{"formula": "amorphous In-Ga-Zn-O (In:Ga:Zn = 3:1:2)", "case": "In atom (bonded to 5 O; 2.99 Å from the defect) at interstitial H (charge -1; as H on metal; nearest metals Ga at 1.8 Å, In at 1.8 Å, Zn at 2.9 Å, In at 3.0 Å and In at 3.3 Å)", "xc": "r²SCAN", "remark": "not checked against measurements; a learned potential made the glass; usually not the lowest form at this charge; without the cell's charged background, about 0.2 eV higher per unit of positive charge; with the core hole its sign may differ", "ΔE_B(In 1s, initial state) with respect to the pristine-film In average [eV]": 0.10, "initial-state contribution to the In 1s binding energy shift, referenced to the same atom with no defect present [eV]": -0.19}
{"formula": "W", "sg": "Im3̄m, No. 229", "case": "Mg on W's site at the top of the slip by 1/2[11-1] on (112)", "xc": "RPBE on r2SCAN geometries", "remark": "not checked against measurements", "segregation energy at the site closest to the fault plane (negative = bound) [eV]": -0.467}
{"formula": "one Au atom on free-standing graphene with a divacancy whose 4 rim atoms are replaced by N", "xc": "rev-vdW-DF2 on r2SCAN+rVV10 geometries", "remark": "the same calculation in r2SCAN+rVV10 missed its lab check", "E_b at the lowest-energy site, relative to the free atom (positive = bound) [eV]": 3.25, "energy at the most stable site relative to an adatom on the pristine sheet [eV]": -2.87}
{"formula": "oxygen vacancy with incorporated sulfur near the interface between amorphous SiO₂ and the amorphous InGaZnO₄ beneath it", "case": "in the amorphous InGaZnO₄, 1.2 Å away from interface 2", "xc": "HSE06", "remark": "one site in one model; includes a wider rearrangement of the stack; a lower structure may be missing; not checked against measurements", "passivation reaction energy (negative if exothermic) exchanging atoms with orthorhombic S8 (Fermi level at mid-gap of amorphous InGaZnO4) [eV]": -0.24, "H₂S passivation energy with H₂ as by-product, negative when exothermic, Fermi level mid-gap in amorphous InGaZnO₄ [eV]": 0.18}
{"formula": "Ru(0001), with a quarter layer of O in hcp hollows (2×2)", "case": "N atom (bonded to 2 C, and to Ru of the surface) of intact adsorbed pyridine, coverage 0.99 per nm²", "xc": "PBEsol ΔSCF on r2SCAN+rVV10 geometries", "remark": "not checked against measurements", "core-level N 1s binding-energy shift (relative to N bonded to 2 C in gaseous pyridine, after adding the adsorbate-free surface's work function) [eV]": -0.07}
{"formula": "N₂O adsorbed on TiN(111) terminated by a complete O layer on the sites of the next N layer", "case": "molecular adsorbate, areal density 1.08 nm⁻²", "xc": "r2SCAN+rVV10", "remark": "not checked against measurements; an idealized termination; at best metastable, as a reacted form is lower in r2SCAN+rVV10", "adsorption energy, defined as E(adsorbate/surface) − E(surface) − E(free adsorbate) [eV]": -0.21}
{"formula": "Cl₂/cubic TaN(100) adsorption system (bare surface, distorted)", "case": "coverage 0.65 per nm², reacted: split into 2 × Cl (on Ta), 1 Cl-Cl bond opened", "xc": "r2SCAN+rVV10", "remark": "the thin slab distorts; the surface is metastable, as it has a lower form", "shortest adsorbate–surface Cl–Ta distance [Å]": 2.35}
{"formula": "h-BN", "sg": "P63/mmc", "case": "C on B's site next to C on N's site, at the measured lattice, charge +1, C2v symmetry", "xc": "RPBE", "⟨d(C–N)⟩ over 2 N neighbours of the defect C closest to N [Å]": 1.380, "carbon–carbon bond distance in the defect centre [Å]": 1.415}
{"formula": "gaseous HfBr2⁻", "case": "doublet, anion of: hafnium dibromide", "xc": "ωB97X-D3(BJ)", "harmonic vibrational wavenumber (mode 1 of 4, in increasing order) [1/cm]": 34, "harmonic vibrational wavenumber (mode 2 of 4, in increasing order) [1/cm]": 35, "harmonic vibrational wavenumber (mode 3 of 4, in increasing order) [1/cm]": 192, "harmonic vibrational wavenumber (mode 4 of 4, in increasing order) [1/cm]": 239}
{"formula": "monoclinic HfO₂", "sg": "P2₁/c, No. 14", "case": "Hᵢ-Hᵢ pair, charge -1, spin 1/2, about Ci symmetry, nucleus: H with 1 H at 0.84 Å and 2 Hf at 2.05 to 2.48 Å, part of the defect and with the most spin, mean of 2 alike", "xc": "r2SCAN on HSE06 geometries", "remark": "this charge is never the stable one", "A_iso(¹H) [MHz]": 142, "¹H dipolar hyperfine coupling T (A∥ = a_iso + 2T) [MHz]": 14.2, "integrated spin magnetization in the atom's Voronoi volume [electrons]": 0.201}
{"formula": "removal of NH₃ from gaseous NbF₅(NH₃) to leave NbF₅", "xc": "ωB97M-V//ωB97X-D3(BJ)", "remark": "not checked against measurements", "bond dissociation energy (BDE) at 0 K [eV]": 1.19}
{"formula": "antipolar orthorhombic Pbca ZrO₂ with a magnesium cation fraction of 3.12% and a compensating oxygen-vacancy concentration of 1.56% of O sites", "case": "on a (111) polar-phase template at +3% epitaxial strain, in its own energetically favored orientation, one Zr₃₁MgO₆₃ quasirandom configuration", "xc": "LDA", "remark": "not checked against measurements", "calculated E_g (counting any defect levels) [eV]": 3.5}